Calculated properties

[ωB97M-V//ωB97X-D3(BJ)] gas-phase ion-pair formation e⁻ + Ru(CO)3(py) → Ru(CO)2(py)⁻ + CO⁺ + e⁻, py: pyridine (remark: not checked against measurements): 0 K thermochemical threshold energy = 14.80 eV
[ωB97M-V//ωB97X-D3(BJ)] gas-phase dissociative ionization e⁻ + Ru(cod)(CO) → Ru(CO)⁺ + cod + 2 e⁻, cod: 1,5-cyclooctadiene (remark: not checked against measurements; far from the other functionals): 0 K thermochemical threshold energy = 9.88 eV
[B2GP-PLYP-D3(BJ)//ωB97X-D3(BJ)] gas-phase dissociative electron attachment e⁻ + SiF(OMe) → SiF⁻ + OCH3 (remark: not checked against measurements): 0 K thermochemical threshold energy = 4.20 eV
[r2SCAN-D4//ωB97X-D3(BJ)] gas-phase DEA channel Zr(SiH3)4 + e⁻ → Zr(SiH3)3 + SiH3⁻ (remark: not checked against measurements): 0 K thermochemical threshold energy = 0.93 eV
[B2GP-PLYP-D3(BJ)//ωB97X-D3(BJ)] H⁻ + GeH2(CF3)⁺ ion-pair channel of gas-phase GeH3(CF3) under electron impact (remark: not checked against measurements): 0 K thermochemical threshold energy = 11.42 eV
[CCSD(T)//ωB97X-D3(BJ)] dissociative electron ionisation of isolated TaCl3(NH2) (products: TaCl3, NH2⁺, 2 e⁻) (remark: not checked against measurements; a ground state's spin is unsure): 0 K thermochemical threshold energy = 15.13 eV
[B2GP-PLYP-D3(BJ)//ωB97X-D3(BJ)] the gas-phase dissociative electron attachment e⁻ + 4-NCC6H4NH2 → C7H5N2⁻ (SMILES N#Cc1ccc([NH])cc1) + H, parent molecule: 4-aminobenzonitrile (remark: not checked against measurements): 0 K thermochemical threshold energy = 1.47 eV
[r2SCAN-D4//ωB97X-D3(BJ)] electron-attachment-induced fragmentation of vapor-phase RuI2(CO)4 into RuI(CO)4⁻ and neutral I (remark: not checked against measurements): 0 K thermochemical threshold energy = -0.83 eV
[CCSD(T)//ωB97X-D3(BJ)] gas-phase dissociative electron attachment e⁻ + pyrimidine → C4H3N2⁻ (SMILES [c]1cncnc1) + H (remark: not checked against measurements): 0 K thermochemical threshold energy = 3.02 eV
[B2GP-PLYP-D3(BJ)//ωB97X-D3(BJ)] gas-phase electron-impact dissociative ionization CFBr2 + e⁻ → F⁺ + CBr2 + 2e⁻ (remark: not checked against measurements): 0 K thermochemical threshold energy = 21.60 eV
[r2SCAN-D4//ωB97X-D3(BJ)] the gas-phase dissociative ionization e⁻ + Ru(cod) → Ru⁺ + cod + 2 e⁻, cod: 1,5-cyclooctadiene (remark: not checked against measurements; an atom's spin-orbit lowering may be too small): 0 K thermochemical threshold energy = 10.81 eV
[ωB97M-V//ωB97X-D3(BJ)] electron-attachment-induced dissociation of gaseous IrCl into Ir⁻ and a neutral chlorine atom (remark: not checked against measurements; unsure, as CCSD(T) disagrees; includes a large, rough spin-orbit shift): 0 K thermochemical threshold energy = 2.21 eV